First-principles data

r²SCAN gives an ordered alloy with Bi substituting for 1 of 8 P atoms in indium phosphide InP (F-43m, #216) (neutral In8P7Bi cell of symmetry F-43m, in tension along [111], other stresses relaxed) a strain energy (at 1% tensile strain) of 0.8 meV/atom, a strain energy (at 2.5% tensile strain) of 5.2 meV/atom, a strain energy (at 5% tensile strain) of 20.5 meV/atom, a strain energy (at 7.5% tensile strain) of 45.0 meV/atom, a strain energy (at 10% tensile strain) of 77.4 meV/atom and a strain energy (at 12.5% tensile strain) of 116.0 meV/atom.

r²SCAN with a full core hole predicts that an O atom (neighbours Zn at 1.91 Å (which has 4 O), Zn at 1.92 Å (4 O), Zn at 2.10 Å (5 O), In at 2.18 Å (6 O)) in In-Zn-O in the amorphous phase (In:Zn at. ratio 1:5) (defect-free, quenched sample 4, 1 eV broadening, energy scale calibrated to ZnO's measured peak) (remark: not checked against measurements; a learned potential made the glass) has a peak cross-section of the O K-edge absorption (1st of 3 peaks) of 1.11 Mb, a peak cross-section of the O K-edge absorption (2nd of 3 peaks) of 0.54 Mb and a peak cross-section of the O K-edge absorption (3rd of 3 peaks) of 0.49 Mb.

harmonic transition-state theory on optB88-vdW//rev-vdW-DF2 gives *CH₃NCH₂ → *CH₃NCH + *H over Pt(111) (remark: the same calculation in rev-vdW-DF2 missed its lab check on barriers) a log10 of the forward rate constant in s⁻¹ (200 °C) of 8.2, a log10 of the forward rate constant in s⁻¹ (300 °C) of 9.2, a log10 of the forward rate constant in s⁻¹ (400 °C) of 9.9, a log10 of the backward rate constant in s⁻¹ (300 °C, per site at unit coverages) of 4.8 and a log10 of the reaction probability per collision from the gas (300 °C) of 0.0.

r²SCAN predicts that a substitutional Mo impurity at the Ti site (MoTi) in tetragonal TiSrO₃ (charge +2) (remark: such values missed their lab check, which had only other elements) has an initial-state Sr 3d binding-energy shift from the perfect crystal (mean over 8 atoms 3.4 Å from the defect's centre) of 0.03 eV, an initial-state Ti 2p binding-energy shift from the perfect crystal (one atom 4.0 Å from the defect's centre) of 0.01 eV and an initial-state Ti 2p binding-energy shift from the perfect crystal (one atom 5.5 Å from the defect's centre) of 0.04 eV.

PBE0-D3(BJ)/SMD//B3LYP-D4 gives solution-phase oxidation of the Si-Si linkage of Si(OH)₃-Si(SiH₃)(GeH₃)₂ (a molecular cluster representing SiGe) by CH3C(O)OOH in water (3 further explicit waters, etchant at 1 mol/L, multistep oxidation) (remark: this method missed its lab check) a Gibbs energy of the reactant complex relative to the separated reactants (25 °C) of 7.7 kJ/mol, a Gibbs energy of the first transition state relative to the separated reactants (Si-O forms and H transfer, 25 °C) of 74.9 kJ/mol, a Gibbs energy of the first intermediate relative to the separated reactants (adduct, 25 °C) of 58.6 kJ/mol, a Gibbs energy of the second intermediate relative to the separated reactants (adduct, 25 °C) of 41.7 kJ/mol, a Gibbs energy of the third transition state relative to the separated reactants (Si-O forms, Si-Si breaks, O-O breaks and H transfer, 25 °C) of 56.9 kJ/mol and a Gibbs energy of the product complex relative to the separated reactants (25 °C) of -489.4 kJ/mol.

HSE06 on r²SCAN geometries predicts that a Zn atom (bonded to 4 O at 1.90 to 2.16 Å) in Ga-Zn-O in the amorphous phase (Ga:Zn at. ratio 1:1) (defect-free, quenched sample 3) (remark: such values missed their lab check; a learned potential made the glass) has a quadrupole coupling C_Q of ⁶⁷Zn of -27.6 MHz.

G0W0@ωB97X-D3(BJ)//ωB97X-D3(BJ) predicts that gaseous Ti(NMe2)2(OH)2 (name: bis(dimethylamido)dihydroxotitanium) (remark: not checked against measurements) has a binding energy of occupied level 1 (counted from the highest, with levels of like energy grouped) of 8.3 eV, a binding energy of occupied level 2 (counted from the highest, with levels of like energy grouped) of 8.5 eV, a binding energy of occupied level 3 (counted from the highest, with levels of like energy grouped) of 10.9 eV, a binding energy of occupied level 4 (counted from the highest, with levels of like energy grouped) of 11.1 eV, a binding energy of occupied level 5 (counted from the highest, with levels of like energy grouped) of 11.2 eV and a binding energy of occupied level 6 (counted from the highest, with levels of like energy grouped) of 11.7 eV.

B3LYP-D4/C-PCM with no outer waters gives aqueous [Al(C6H15NO3)(H2O)5]³⁺ (octahedral, singlet, ligand bound by 1 alcohol O, protonated at alcohol O ×2 and amine N; ligand, in any protonation state: triethanolamine) a highest harmonic wavenumber of 3815 cm-1.

r²SCAN gives an O vacancy near the interface of HfO₂/SiO₂ on the Si(001) substrate (0.1 Å into the amorphous SiO2 from interface 1, the upper (001) face of Si against SiO2) (remark: one site in one model; shallow levels aren't counted) a stable charge across the gap of Si of 0.00 e.

r²SCAN+rVV10//rev-vdW-DF2 predicts that Al(CH3CH(CH2)CH3)3 adsorbed on Al-terminated RuAl(100) precovered with 1.2 chd per nm² (1.61 nm² cell, chd: 1,3-cyclohexadiene) (remark: the same calculation in rev-vdW-DF2 missed its lab check on clean surfaces; it binds differently on the clean surface) has a change in adsorption energy from the clean surface (positive if weaker) of 0.76 eV.

r²SCAN gives dissolved Sn in ZrC (Fm-3m) (rich limits set by the pure elements or spontaneous vacancies, ignoring other compounds) (remark: not checked against measurements) an equilibrium activation energy of diffusion as an interstitial, from its most stable site (Zr-rich) of 7.42 eV and an equilibrium activation energy of diffusion as an interstitial, from its most stable site (C-rich) of 8.43 eV.

LDA predicts that antiparallel (AP) GaSe-type AlSe on HfSe₂, stacked AbC BaaB from bottom to top (sites lettered from the bottom, anions in capitals, strained to a common lattice) (remark: not checked against measurements) has an energy relative to AbC AccA stacking of 20.69 meV per unit cell, an interlayer spacing between the facing atomic planes of 3.115 Å, an electrostatic potential step (vacuum above minus below) of 8.6 mV, an interlayer shear mode of rigid layers of 10.9 cm-1 and an interlayer breathing mode of rigid layers of 28.3 cm-1.

RPBE on rescaled PBEsol geometries gives the open step edge parallel to [11-2] between (111) terraces of cubic Co (Fm-3m, #225) (unreconstructed, one layer high, from the vicinal (132) surface with terraces 4.9 Å wide) (remark: such dipoles came out smaller than the few measured ones) a step dipole moment per period (positive if it lowers the work function) of 0.394 D.

r²SCAN+rVV10 gives an O dangling bond (backed by one Si) with added H near the interface of amorphous SiO2 on monolayer MoS2 (0.8 Å into the amorphous SiO2 from interface 2) (remark: one site in one model; this method missed its lab check) a O-H bond length (charge state 0) of 0.966 Å, a harmonic O-H stretch wavenumber (charge state 0) of 3681 cm-1, an anharmonic O-H stretch wavenumber (charge state 0) of 3450 cm-1, a harmonic O-D stretch wavenumber (charge state 0) of 2680 cm-1 and an anharmonic O-D stretch wavenumber (charge state 0) of 2557 cm-1.

rev-vdW-DF2 predicts that *CCCH₂CH₂C(O)O → *CCCH₂CH₂CO + *O over Ir(100) has a C-O distance in the transition state (breaking bond) of 1.86 Å, a magnitude of the transition state's imaginary frequency (rigid slab) of 347 cm-1, a net Bader charge on the adsorbate in the transition state of -1.28 e and a zero-point correction to the forward barrier of -0.07 eV.

r²SCAN gives the Ni-decorated (001) Σ5 twist GB in BCC Mo (substituting for Mo, 2.01 solute atoms per nm²) a shortest Ni-Mo distance of 2.49 Å, a Bader charge of the Ni solute of -0.65 e and an expansion normal to the boundary, relative to the clean one of -0.09 Å.